Relaxed structures from a DFT study of O on As's site at the As core of the 30° Shockley partial in AlAs (F-43m)

They can include metastable forms and reference structures, such as a clean host or a free molecule. Learned potentials proposed many of the starting structures, and made any amorphous part.

The defect in the dipole's cell (Al288As287O, net moment 1 μB), relaxed in r2SCAN:
576
Lattice="21.4726 -19.6914 0.9582 20.3661 19.6914 -0.876 0 0 16.0645" pbc="T T T"
As 12.508 9.409 -0.379
Al 14.843 10.227 -0.255
Al 28.773 10.254 -0.307
As 17.217 6.147 -0.209
As 24.192 6.137 -0.176
Al 19.542 6.953 -0.175
Al 26.503 6.957 -0.23
As 19.506 9.409 -0.186
As 26.468 9.417 -0.23
Al 21.826 10.219 -0.179
As 14.87 12.691 -0.228
Al 17.202 13.51 -0.151
Al 24.128 13.487 -0.168
Al 24.267 3.68 -0.121
As 21.817 12.676 -0.141
As 24.147 15.943 -0.089
As 17.269 15.97 -0.06
Al 15.299 0.46 0.018
Al 19.602 16.805 -0.035
As 13.013 -0.373 0.086
Al 26.912 -2.863 0.22
Al 13.51 -2.703 0.211
As 29.341 -6.958 0.38
As 31.693 -3.598 0.369
Al 31.669 -6.084 0.472
Al 10.567 -5.932 0.501
O 10.201 -4.079 0.518
As 8.369 -6.99 0.607
Al 6.079 -2.941 0.731
Al 34.047 -2.815 0.828
As 6.169 -0.472 0.889
Al 3.928 0.428 0.974
As 41.26 -0.423 1.073
Al 38.967 0.415 1.134
As 34.211 -0.369 1.227
As 4.248 2.871 1.21
Al 6.623 3.63 1.282
As 6.663 6.104 1.376
Al 34.541 3.766 1.479
As 34.577 6.221 1.515
Al 9 6.92 1.549
As 32.236 3.031 1.636
Al 11.343 10.26 1.606
As 9.668 -0.794 1.749
As 11.435 2.779 1.659
As 13.701 6.125 1.705
Al 29.955 7.022 1.659
As 29.931 9.472 1.682
Al 13.759 3.664 1.785
Al 27.728 3.688 1.828
As 20.707 6.133 1.841
As 27.665 6.151 1.771
Al 16.033 6.95 1.788
Al 23.024 6.944 1.832
As 16.015 9.41 1.766
As 22.984 9.399 1.825
Al 18.343 10.227 1.822
Al 25.297 10.208 1.788
As 25.265 12.659 1.827
As 30.083 -0.428 1.919
As 18.466 2.864 1.886
As 25.425 2.861 1.892
Al 20.785 3.678 1.899
As 18.355 12.688 1.86
Al 20.677 13.507 1.88
Al 23.05 16.799 1.949
As 23.264 -0.422 2.036
Al 18.64 0.414 2.04
Al 25.57 0.403 2.002
As 20.731 15.967 1.967
Al 9.604 -3.257 2.124
As 16.336 -0.408 2.078
Al 11.791 0.367 2.064
As 18.755 -16.812 2.211
Al 21.072 -15.987 2.174
As 21.14 -13.526 2.249
Al 21.144 -6.151 2.247
As 21.085 -3.693 2.177
Al 16.463 -2.861 2.19
Al 23.405 -2.877 2.18
Al 16.524 -12.684 2.31
Al 23.466 -12.713 2.258
As 23.49 -10.251 2.282
As 16.528 -10.226 2.335
Al 18.845 -9.422 2.285
Al 25.82 -9.441 2.327
As 18.823 -6.962 2.266
As 25.812 -6.978 2.294
Al 14.163 -6.185 2.317
As 14.12 -3.716 2.289
As 28.1 -3.693 2.269
Al 30.423 -2.831 2.306
Al 32.213 0.676 2.302
Al 11.856 -9.367 2.42
As 11.813 -6.877 2.409
Al 28.141 -6.152 2.364
As 30.494 -10.29 2.464
As 32.837 -6.95 2.512
Al 7.195 -6.226 2.632
Al 35.179 -6.157 2.728
As 7.272 -3.787 2.659
As 35.238 -3.695 2.817
Al 7.539 0.312 2.784
Al 37.592 -2.881 2.915
As 2.824 -0.43 2.974
Al 0.539 0.419 3.034
As 37.812 -0.425 3.123
Al 35.512 0.383 3.22
As 7.848 2.753 3.269
As 35.66 2.869 3.446
Al 33.416 7.046 3.53
Al 10.199 3.578 3.608
As 10.183 6.063 3.582
As 12.51 9.413 3.637
Al 31.144 3.835 3.676
As 31.099 6.272 3.664
Al 12.509 6.936 3.691
Al 28.767 10.25 3.709
As 14.957 2.861 3.826
As 28.89 2.864 3.824
As 17.214 6.137 3.809
As 24.191 6.134 3.839
Al 19.54 6.951 3.843
Al 26.501 6.957 3.785
As 19.512 9.409 3.83
As 26.464 9.412 3.786
Al 14.844 10.235 3.763
Al 21.833 10.226 3.838
As 14.864 12.701 3.791
As 21.951 2.856 3.918
Al 17.285 3.681 3.877
Al 24.26 3.676 3.893
As 21.836 12.686 3.876
Al 17.197 13.515 3.871
Al 24.151 13.506 3.853
As 24.231 15.967 3.912
As 26.694 -0.423 4.044
Al 22.1 0.402 4.032
Al 28.997 0.384 3.963
As 17.258 15.976 3.968
Al 19.591 16.805 3.99
As 12.823 -0.428 4.144
As 19.798 -0.417 4.052
Al 15.129 0.417 4.059
As 22.223 -16.812 4.173
Al 17.598 -15.989 4.234
Al 24.56 -15.994 4.183
As 17.592 -3.693 4.207
As 24.578 -3.701 4.21
Al 19.91 -2.871 4.169
Al 26.901 -2.871 4.244
As 17.663 -13.522 4.304
As 24.628 -13.532 4.266
Al 19.981 -12.706 4.265
Al 26.968 -12.733 4.33
As 26.998 -10.262 4.344
As 19.998 -10.243 4.291
Al 15.357 -9.413 4.346
Al 22.321 -9.431 4.287
As 15.328 -6.956 4.328
As 22.306 -6.971 4.265
Al 17.647 -6.152 4.266
Al 24.633 -6.16 4.288
As 10.642 -3.719 4.343
Al 12.926 -2.874 4.285
As 13.033 -10.185 4.413
Al 29.331 -9.435 4.449
As 29.345 -6.956 4.395
As 31.707 -3.59 4.381
Al 10.695 -6.169 4.489
Al 31.674 -6.08 4.486
As 8.388 -6.995 4.614
Al 6.192 -2.904 4.731
Al 34.085 -2.845 4.832
As 6.389 -0.444 4.839
Al 4.071 0.403 4.943
Al 32.283 0.677 4.892
As 41.213 -0.421 5.105
Al 38.917 0.417 5.173
As 4.272 2.86 5.215
As 34.42 -0.435 5.264
Al 6.635 3.633 5.276
As 6.67 6.109 5.374
Al 34.561 3.78 5.473
As 34.577 6.236 5.521
Al 9.006 6.921 5.559
Al 11.344 10.264 5.622
As 11.423 2.808 5.688
As 32.278 3.01 5.655
As 13.703 6.13 5.724
Al 29.944 7.023 5.691
As 29.928 9.465 5.703
Al 13.75 3.667 5.805
Al 27.716 3.686 5.817
As 27.656 6.147 5.785
Al 23.026 6.946 5.847
Al 16.034 6.953 5.803
As 16.019 9.413 5.779
As 22.989 9.403 5.841
Al 18.348 10.23 5.836
Al 25.302 10.216 5.805
As 25.294 12.669 5.843
As 18.466 2.863 5.902
As 25.414 2.857 5.905
Al 20.783 3.677 5.916
As 20.709 6.133 5.857
As 18.364 12.69 5.872
Al 20.688 13.512 5.892
Al 23.088 16.807 5.947
As 30.279 -0.361 5.961
Al 18.623 0.411 6.037
Al 25.534 0.399 6.032
As 20.761 15.972 5.971
As 16.325 -0.414 6.057
As 23.236 -0.428 6.062
As 18.742 -16.81 6.229
Al 21.064 -15.987 6.19
As 21.068 -3.695 6.193
Al 16.413 -2.867 6.201
Al 23.39 -2.882 6.196
Al 11.648 0.392 6.157
As 21.137 -13.524 6.266
Al 16.524 -12.675 6.323
Al 23.463 -12.708 6.273
As 16.518 -10.217 6.349
As 23.491 -10.246 6.297
Al 18.836 -9.417 6.301
Al 25.824 -9.437 6.341
As 18.808 -6.958 6.281
As 25.821 -6.971 6.309
Al 14.164 -6.157 6.348
Al 21.13 -6.152 6.263
As 14.11 -3.702 6.272
As 28.126 -3.672 6.28
Al 30.453 -2.794 6.317
Al 28.152 -6.139 6.379
As 30.497 -10.289 6.478
Al 11.88 -9.435 6.458
As 11.866 -6.991 6.465
As 32.835 -6.947 6.529
Al 9.547 -2.974 6.525
Al 7.235 -6.211 6.65
As 7.254 -3.77 6.724
Al 35.176 -6.154 6.755
As 35.227 -3.691 6.86
Al 37.579 -2.871 6.944
As 9.599 -0.603 6.924
As 2.876 -0.419 6.936
Al 0.579 0.416 7.013
Al 7.438 0.402 6.952
As 37.762 -0.409 7.18
Al 35.462 0.453 7.307
As 7.795 2.835 7.311
As 35.654 2.919 7.475
Al 10.173 3.593 7.627
As 10.178 6.077 7.603
Al 33.419 7.019 7.56
Al 31.12 3.767 7.668
As 31.107 6.218 7.671
Al 12.506 6.942 7.706
As 12.512 9.419 7.653
Al 28.764 10.245 7.725
As 14.966 2.861 7.839
As 28.855 2.884 7.831
As 17.218 6.143 7.824
Al 26.497 6.948 7.803
As 19.513 9.413 7.847
As 26.462 9.404 7.802
Al 14.848 10.233 7.777
As 14.874 12.697 7.804
Al 29.032 0.434 7.913
As 21.949 2.854 7.936
Al 17.284 3.688 7.89
Al 24.26 3.674 7.912
As 24.186 6.131 7.857
Al 19.542 6.954 7.858
Al 21.834 10.228 7.853
As 21.839 12.687 7.891
Al 17.207 13.516 7.881
Al 24.156 13.507 7.863
As 24.209 15.965 7.942
As 26.731 -0.416 8.029
As 17.283 15.976 7.972
Al 19.621 16.807 7.998
As 12.937 -0.437 8.124
As 19.766 -0.417 8.071
Al 15.193 0.413 8.065
Al 22.075 0.398 8.055
As 22.232 -16.813 8.179
Al 24.568 -15.995 8.186
As 17.575 -3.687 8.217
As 24.585 -3.699 8.218
Al 19.892 -2.871 8.187
Al 17.603 -15.978 8.257
As 17.661 -13.512 8.321
As 24.633 -13.533 8.273
Al 19.98 -12.702 8.282
Al 26.973 -12.737 8.336
As 19.996 -10.24 8.305
Al 22.321 -9.43 8.302
As 22.305 -6.969 8.276
Al 24.634 -6.159 8.301
Al 17.64 -6.145 8.29
Al 12.961 -2.894 8.298
Al 26.91 -2.866 8.25
As 26.999 -10.265 8.357
Al 15.353 -9.414 8.369
As 15.326 -6.956 8.356
As 29.342 -6.958 8.412
As 31.693 -3.597 8.401
As 13.038 -10.218 8.465
Al 29.331 -9.437 8.462
Al 10.723 -6.241 8.512
Al 31.67 -6.083 8.504
As 10.717 -3.83 8.518
As 8.397 -7.007 8.636
Al 6.151 -2.876 8.762
Al 34.047 -2.812 8.859
As 6.222 -0.414 8.921
Al 3.964 0.424 8.994
As 41.278 -0.42 9.105
Al 38.979 0.416 9.166
As 4.242 2.876 9.24
As 34.211 -0.366 9.259
Al 6.603 3.669 9.307
As 6.658 6.134 9.405
Al 34.539 3.776 9.518
As 34.569 6.233 9.563
Al 9.002 6.926 9.58
Al 11.344 10.265 9.638
As 11.432 2.812 9.692
As 32.236 3.033 9.67
As 13.705 6.135 9.737
Al 29.95 7.014 9.692
As 29.931 9.459 9.714
Al 13.751 3.674 9.807
As 27.662 6.144 9.803
Al 16.035 6.955 9.818
As 16.019 9.416 9.797
Al 25.302 10.217 9.818
As 18.46 2.862 9.918
As 25.423 2.857 9.923
Al 20.779 3.677 9.932
Al 27.726 3.683 9.86
As 20.707 6.133 9.874
Al 23.024 6.947 9.865
As 22.988 9.403 9.857
Al 18.347 10.232 9.852
As 18.362 12.693 9.889
As 25.295 12.67 9.855
Al 20.686 13.513 9.907
As 30.084 -0.427 9.951
Al 25.568 0.4 10.032
As 20.759 15.973 9.999
Al 23.088 16.804 9.98
As 9.546 -0.615 10.069
As 16.308 -0.412 10.111
As 23.263 -0.425 10.063
Al 11.708 0.385 10.078
Al 18.611 0.41 10.072
As 18.759 -16.811 10.241
Al 21.077 -15.989 10.203
As 21.084 -3.695 10.196
Al 16.417 -2.865 10.224
Al 23.403 -2.88 10.206
As 21.143 -13.526 10.278
Al 16.518 -12.678 10.344
Al 23.47 -12.714 10.287
As 23.49 -10.252 10.311
Al 18.837 -9.419 10.317
As 18.813 -6.961 10.295
As 25.813 -6.981 10.324
Al 21.135 -6.152 10.277
As 14.113 -3.697 10.319
As 28.099 -3.694 10.299
Al 30.422 -2.831 10.337
Al 32.213 0.678 10.336
As 16.517 -10.22 10.369
Al 25.822 -9.445 10.356
Al 14.162 -6.153 10.376
Al 28.141 -6.153 10.395
As 30.496 -10.284 10.497
Al 11.88 -9.431 10.503
As 11.863 -6.985 10.532
As 32.838 -6.946 10.544
Al 9.562 -2.965 10.569
Al 7.237 -6.21 10.659
As 7.267 -3.77 10.732
Al 35.181 -6.154 10.76
As 35.241 -3.692 10.848
Al 37.596 -2.88 10.944
Al 7.524 0.394 10.9
As 2.858 -0.423 11.011
Al 0.563 0.415 11.067
As 37.816 -0.424 11.151
Al 35.515 0.383 11.25
As 7.801 2.827 11.317
As 35.662 2.869 11.479
Al 10.169 3.58 11.627
As 10.18 6.067 11.621
Al 33.415 7.051 11.595
Al 31.144 3.837 11.711
As 31.099 6.273 11.7
Al 12.505 6.936 11.72
As 12.51 9.414 11.67
Al 28.769 10.249 11.735
As 17.211 6.134 11.84
Al 26.502 6.957 11.815
As 26.465 9.412 11.816
Al 14.843 10.235 11.793
As 14.865 12.701 11.822
As 14.948 2.854 11.853
As 21.953 2.857 11.947
As 28.891 2.865 11.857
Al 17.277 3.678 11.907
Al 24.261 3.677 11.924
As 24.192 6.134 11.87
Al 19.537 6.95 11.875
As 19.51 9.409 11.862
Al 21.832 10.226 11.868
As 21.836 12.686 11.904
Al 17.198 13.515 11.899
Al 24.151 13.507 11.872
Al 28.998 0.385 11.995
As 17.259 15.975 11.995
As 24.239 15.968 11.97
Al 19.593 16.806 12.013
As 19.805 -0.417 12.072
As 26.695 -0.423 12.074
Al 15.109 0.408 12.094
Al 22.104 0.403 12.058
As 22.226 -16.813 12.206
Al 24.56 -15.992 12.214
As 17.624 -3.697 12.208
As 24.579 -3.703 12.238
Al 19.931 -2.871 12.195
As 12.791 -0.431 12.183
Al 17.601 -15.989 12.264
As 17.665 -13.522 12.333
As 24.63 -13.531 12.299
Al 19.983 -12.708 12.295
As 19.999 -10.244 12.32
Al 22.323 -9.433 12.317
As 22.307 -6.972 12.292
Al 17.653 -6.153 12.308
Al 24.635 -6.162 12.318
Al 12.928 -2.873 12.313
Al 26.902 -2.871 12.275
Al 26.968 -12.728 12.367
As 26.998 -10.258 12.38
Al 15.358 -9.412 12.389
As 15.332 -6.957 12.378
As 29.344 -6.954 12.428
As 31.707 -3.589 12.413
As 13.033 -10.179 12.519
Al 29.332 -9.433 12.482
Al 10.694 -6.156 12.543
Al 31.674 -6.08 12.518
As 8.391 -6.997 12.656
As 10.655 -3.704 12.712
Al 6.204 -2.908 12.78
Al 34.085 -2.846 12.862
As 6.381 -0.449 12.92
Al 32.282 0.676 12.925
Al 4.067 0.406 13.012
As 41.219 -0.421 13.131
Al 38.921 0.416 13.201
As 34.42 -0.436 13.293
As 4.263 2.864 13.255
Al 6.619 3.65 13.324
As 6.664 6.119 13.425
Al 34.565 3.771 13.51
As 34.586 6.225 13.566
Al 9.003 6.922 13.594
As 11.385 2.76 13.727
As 32.279 3.009 13.689
Al 29.951 7.034 13.725
As 29.931 9.483 13.737
Al 11.343 10.263 13.654
Al 13.731 3.641 13.825
Al 27.72 3.693 13.849
As 13.688 6.109 13.754
As 27.662 6.157 13.818
Al 16.023 6.94 13.832
As 16.011 9.403 13.81
Al 25.296 10.203 13.834
As 18.472 2.867 13.93
As 25.419 2.862 13.936
Al 20.79 3.679 13.946
As 20.709 6.134 13.888
Al 23.026 6.943 13.879
As 22.983 9.397 13.873
Al 18.341 10.223 13.866
As 18.356 12.684 13.902
As 25.261 12.653 13.872
Al 20.679 13.506 13.919
As 30.279 -0.361 13.994
As 20.739 15.967 14.002
Al 23.058 16.802 13.976
As 16.36 -0.41 14.073
As 23.242 -0.426 14.09
Al 18.655 0.419 14.06
Al 25.539 0.404 14.063
Al 21.066 -15.988 14.222
As 14.205 -3.722 14.244
As 21.083 -3.694 14.223
Al 16.515 -2.858 14.21
Al 23.402 -2.879 14.228
Al 11.639 0.346 14.22
As 18.745 -16.811 14.26
As 21.139 -13.525 14.297
Al 23.465 -12.708 14.306
As 23.492 -10.245 14.329
Al 18.846 -9.422 14.334
As 18.824 -6.963 14.312
As 25.821 -6.97 14.342
Al 21.144 -6.152 14.294
As 28.125 -3.671 14.313
Al 16.531 -12.681 14.356
As 16.529 -10.224 14.381
Al 25.824 -9.436 14.377
Al 14.169 -6.18 14.402
Al 28.152 -6.137 14.411
Al 30.453 -2.794 14.35
As 30.495 -10.288 14.513
Al 11.858 -9.351 14.544
As 11.815 -6.856 14.597
As 32.834 -6.948 14.561
Al 7.193 -6.243 14.678
Al 35.176 -6.156 14.786
As 7.249 -3.806 14.797
As 35.225 -3.693 14.89
Al 9.603 -3.243 14.99
Al 37.577 -2.874 14.972
As 2.854 -0.424 14.983
Al 7.407 0.336 15.026
Al 0.562 0.418 15.051
As 37.762 -0.413 15.207
As 9.6 -0.772 15.303
Al 35.463 0.445 15.336
As 7.802 2.78 15.341
As 35.659 2.907 15.506
As 10.173 6.064 15.637
Al 33.419 7.024 15.59
Al 10.165 3.581 15.664
Al 31.122 3.77 15.7
As 31.109 6.224 15.704
Al 12.502 6.931 15.738
Al 29.032 0.437 15.946
As 14.976 2.883 15.867
As 28.856 2.889 15.863
Al 17.302 3.697 15.92
As 21.955 2.858 15.967
As 19.784 -0.414 16.1
As 26.732 -0.412 16.063
Al 22.09 0.403 16.086
As 22.227 -16.813 16.217
Al 24.563 -15.994 16.224
Al 19.925 -2.867 16.222
Al 17.606 -15.982 16.288
As 24.629 -13.533 16.311
Al 19.985 -12.705 16.314
As 20.004 -10.242 16.338
Al 22.326 -9.429 16.335
As 22.312 -6.968 16.31
Al 17.667 -6.152 16.32
Al 24.639 -6.155 16.335
As 17.611 -3.69 16.251
As 24.587 -3.695 16.255
As 17.668 -13.517 16.353
Al 26.969 -12.737 16.383
As 26.997 -10.265 16.396
Al 15.367 -9.427 16.4
As 15.352 -6.968 16.386
As 13.043 -10.204 16.496
Al 29.329 -9.437 16.497
